formula  system  method  remark  result
an adlayer of NH on Si-terminated C49-TiSi2(021) (axes a < c < b)  1.36 nm² cell  optB88-vdW//rev-vdW-DF2  not checked against measurements; the surface itself rearranges  mean formation energy per adsorbate (14.7 per nm², against NH3(g) and H2(g)) -0.60 eV; mean formation energy per adsorbate (15.5 per nm², against NH3(g) and H2(g)) -0.56 eV
acetylacetonate adsorbates on rhodium (211)  1.78 nm² cell, acac: acetylacetonate  rev-vdW-DF2  not checked against measurements  mean formation energy per adsorbate (3.9 per nm², against CH4(g), H2O(g) and H2(g)) 4.65 eV
molybdenum (111) substrate carrying an adsorbed layer of atomic boron  1.2 nm² of surface per periodic cell  RPBE//rev-vdW-DF2  -  mean formation energy per adsorbate (0.8 per nm², against BH3(g) and H2(g)) -1.04 eV; mean formation energy per adsorbate (2.5 per nm², against BH3(g) and H2(g)) -1.70 eV; mean formation energy per adsorbate (8.3 per nm², against BH3(g) and H2(g)) -1.56 eV; mean formation energy per adsorbate (11.6 per nm², against BH3(g) and H2(g)) -1.53 eV; mean formation energy per adsorbate (17.5 per nm², against BH3(g) and H2(g)) -1.43 eV; mean formation energy per adsorbate (23.3 per nm², against BH3(g) and H2(g)) -1.36 eV
adlayer of CoCp on Co/Si-terminated CoSi2(110)  1.21 nm² of surface per periodic cell  r2SCAN+rVV10//rev-vdW-DF2  not checked against measurements; the program warned about an electronic state  mean formation energy per adsorbate (4.9 per nm², against Co(s), CH4(g) and H2(g)) 6.32 eV
adlayer of iPr-amd on Co(0001)  1.33 nm² cell, iPr-amd: N,N'-diisopropylacetamidinate  RPBE//rev-vdW-DF2  not checked against measurements; at best metastable in rev-vdW-DF2; a forced packing, past saturation; the program warned about an electronic state  mean formation energy per adsorbate (3.0 per nm², against CH4(g), NH3(g) and H2(g)) 12.31 eV
an adlayer of N(CH3)2 on Al-terminated θ-CuAl2(001)  1.46 nm² cell  rev-vdW-DF2  not checked against measurements; the surface itself rearranges; may be far too high, as forms that rebuild the surface were set aside  mean formation energy per adsorbate (6.8 per nm², against CH4(g), NH3(g) and H2(g)) 1.72 eV
(CH$_3$)$_3$CN-covered Al-terminated Al$_3$Ta(110)  1.4 nm² of surface per periodic cell  RPBE//rev-vdW-DF2  not checked against measurements  mean formation energy per adsorbate (0.7 per nm², against CH4(g), NH3(g) and H2(g)) 3.34 eV; mean formation energy per adsorbate (1.4 per nm², against CH4(g), NH3(g) and H2(g)) 3.34 eV; mean formation energy per adsorbate (2.2 per nm², against CH4(g), NH3(g) and H2(g)) 3.56 eV; mean formation energy per adsorbate (2.9 per nm², against CH4(g), NH3(g) and H2(g)) 3.75 eV; mean formation energy per adsorbate (3.6 per nm², against CH4(g), NH3(g) and H2(g)) 4.14 eV; mean formation energy per adsorbate (4.3 per nm², against CH4(g), NH3(g) and H2(g)) 4.55 eV
SiH-covered Si-terminated NbSi$_2$(10$\bar{1}$2)  1.53 nm² of surface per periodic cell  rev-vdW-DF2  not checked against measurements; the surface itself rearranges  mean formation energy per adsorbate (11.7 per nm², against SiH4(g) and H2(g)) -0.35 eV; mean formation energy per adsorbate (13.7 per nm², against SiH4(g) and H2(g)) -0.23 eV; mean formation energy per adsorbate (14.3 per nm², against SiH4(g) and H2(g)) -0.17 eV
N/γ-TiAl(110) (Al-terminated)  1.37 nm² of surface per periodic cell  optB88-vdW//rev-vdW-DF2  not checked against measurements  mean formation energy per adsorbate (0.7 per nm², against N2(g)) -2.17 eV; mean formation energy per adsorbate (2.2 per nm², against N2(g)) -2.17 eV
SiH overlayer on ZrSi$_2$(021) (Si termination, c < a < b)  0.92 nm² of surface per periodic cell  rev-vdW-DF2  not checked against measurements; lies above a mixture of thinner and denser layers in rev-vdW-DF2  mean formation energy per adsorbate (4.4 per nm², against SiH4(g) and H2(g)) -0.53 eV
Ti$_5$Si$_3$(0001) slab with Si/Ti termination and a N(CH$_3$)$_2$ adsorbate layer  1.44 nm² of surface per periodic cell  r2SCAN+rVV10//rev-vdW-DF2  not checked against measurements; run without spin, with rev-vdW-DF2's change with spin added; the program warned about an electronic state  mean formation energy per adsorbate (0.7 per nm², against CH4(g), NH3(g) and H2(g)) 0.31 eV; mean formation energy per adsorbate (1.4 per nm², against CH4(g), NH3(g) and H2(g)) 0.33 eV; mean formation energy per adsorbate (2.1 per nm², against CH4(g), NH3(g) and H2(g)) 0.41 eV; mean formation energy per adsorbate (2.8 per nm², against CH4(g), NH3(g) and H2(g)) 0.62 eV; mean formation energy per adsorbate (3.5 per nm², against CH4(g), NH3(g) and H2(g)) 0.76 eV; mean formation energy per adsorbate (5.6 per nm², against CH4(g), NH3(g) and H2(g)) 1.39 eV
an adlayer of atomic Ru on Ru/Si-terminated CsCl-type RuSi(110)  0.97 nm² cell  RPBE//rev-vdW-DF2  not checked against measurements; the program warned about an electronic state  mean formation energy per adsorbate (16.5 per nm², against Ru(s)) 0.64 eV
SiH$_3$* adlayer on TiSi(210) (Si termination, b < c < a)  0.97 nm² of surface per periodic cell  RPBE//rev-vdW-DF2  not checked against measurements; at best metastable in rev-vdW-DF2  mean formation energy per adsorbate (7.2 per nm², against SiH4(g) and H2(g)) 0.03 eV
MeCp* layer on Ir(211)  1.09 nm² of surface per periodic cell  r2SCAN+rVV10//rev-vdW-DF2  not checked against measurements; a forced packing, past saturation  mean formation energy per adsorbate (3.7 per nm², against CH4(g) and H2(g)) 5.27 eV
SiH/Ni(111)  0.85 nm² of surface per periodic cell  rev-vdW-DF2  not checked against measurements; at best metastable in rev-vdW-DF2  mean formation energy per adsorbate (15.3 per nm², against SiH4(g) and H2(g)) -0.71 eV
cyclopentadienyl on CoAl(110) with mixed Al–Co termination  1.6 nm² of surface per periodic cell  rev-vdW-DF2  not checked against measurements; a forced packing, past saturation  mean formation energy per adsorbate (5.0 per nm², against CH4(g) and H2(g)) 5.58 eV